Simulation summary

* Pd$_3$Cu$_5$(211) surface [Im$\bar{3}$m, #229]: r²SCAN surface energy γ 1.76 J m-2
* CaB4 [P4/mbm], (201) surface: r²SCAN surface energy γ 1.84 J m-2
* Ni$_4$TiGeO$_8$(210) surface [F$\bar{4}$3m, #216]: r²SCAN (remark: may be polar) surface energy γ 1.67 J m-2
* fluorophenol(110) surface [P2$_1$, #4]: r2SCAN+rVV10 surface energy γ 0.17 J m-2
* Hf$_2$CoAs(20$\bar{1}$) surface [P2$_1$/m, #11]: r²SCAN surface energy γ 1.76 J m-2
* ScCuSi(100) surface [Pnma, #62]: r²SCAN surface energy γ 1.81 J m-2
* FeCuAl(102) surface [P4/nmm, #129]: r²SCAN surface energy γ 1.88 J m-2
* SrIn2I8 [C2/m], (021) surface: r2SCAN+rVV10 surface energy γ 0.16 J m-2
* Mg6Ni16As7 [Fm-3m], (111) surface, no spin: r²SCAN surface energy γ 1.20 J m-2
* Ag$_3$Cu$_3$P$_2$S$_8$(03$\bar{2}$) surface [P1, #1]: r²SCAN (remark: perhaps lowered by a distortion) surface energy γ 0.24 J m-2
* TaMn$_2$Pt$_9$(113) surface [P4/mmm, #123]: r²SCAN surface energy γ 1.91 J m-2
* PdIn$_2$(211) surface [Fm$\bar{3}$m, #225]: r²SCAN surface energy γ 0.94 J m-2
* ordered BeSiAs$_{1.5}$P$_{0.5}$(11$\bar{1}$) surface [C2, #5]: r²SCAN surface energy γ 1.04 J m-2
* Mn$_{12}$Ge$_5$(11$\bar{2}$3) surface [R32, #155]: r²SCAN surface energy γ 1.43 J m-2
* A15 V$_3$Ge(221) surface [Pm$\bar{3}$n, #223]: r²SCAN surface energy γ 2.37 J m-2
* Fe$_7$Ir(110) surface [Im$\bar{3}$m, #229]: r²SCAN surface energy γ 2.51 J m-2
* Zn2SiTe4 [I-4], (102) surface: r2SCAN+rVV10 surface energy γ 0.55 J m-2
* monoclinic zinc diarsenide(210) surface: r2SCAN+rVV10 surface energy γ 0.64 J m-2
* Li4Fe3Cr3Sb2O16 [Cm], (010) surface: r2SCAN+U surface energy γ 1.36 J m-2
* KLi2As [Pmmn], (010) surface: r²SCAN surface energy γ 0.43 J m-2
* zirconium tin carbide MAX phase(10$\bar{1}$0) surface: r²SCAN surface energy γ 1.58 J m-2
* GeI$_2$Cl$_2$(201) surface [C2/c, #15]: r2SCAN+rVV10 surface energy γ 0.10 J m-2
* Ti$_2$PdCu$_2$(001) surface [P4/nmm, #129]: r²SCAN surface energy γ 2.07 J m-2
* SrAg$_3$Sb$_2$(01$\bar{1}$2) surface [P$\bar{3}$m1, #164]: r²SCAN surface energy γ 0.45 J m-2
* Ti$_3$ZnO(001) surface [Cmcm, #63]: r²SCAN surface energy γ 2.03 J m-2
* ThNi$_5$(21$\bar{3}$1) surface [P6/mmm, #191]: r²SCAN surface energy γ 2.16 J m-2
* monoclinic potassium hexabromotellurate(010) surface [P2$_1$/c, #14]: r2SCAN+rVV10 surface energy γ 0.19 J m-2
* molybdenum iron boride(201) surface [P4/mbm, #127]: r²SCAN surface energy γ 2.97 J m-2
* lithium scandium tetrafluoride(010) surface [Pbcn, #60]: r²SCAN surface energy γ 0.42 J m-2
* CaGa$_2$GeN$_4$(101) surface [I$\bar{4}$2m, #121]: r²SCAN surface energy γ 1.66 J m-2
* cubic perovskite cesium tin trichloride(100) surface: r2SCAN+rVV10 surface energy γ 0.17 J m-2
* half-Heusler LiCdP(111) surface [F$\bar{4}$3m, #216]: r²SCAN (remark: may be polar) surface energy γ 0.64 J m-2